## tetragonal MgSc6Sn (P4/mmm)
DFT (r2SCAN) results
stiffness coefficient c11: 96.8 GPa
stiffness coefficient c12: 43.7 GPa
stiffness coefficient c13: 42.2 GPa
stiffness coefficient c33: 92.4 GPa
stiffness coefficient c44: 48.8 GPa
stiffness coefficient c66: 51.6 GPa

## Ca2MgMoN4 (Pmn21)
DFT (r2SCAN) results
remark: elastically unstable
stiffness coefficient c44: 59.6 GPa
stiffness coefficient c55: 49.4 GPa
stiffness coefficient c66: -3.1 GPa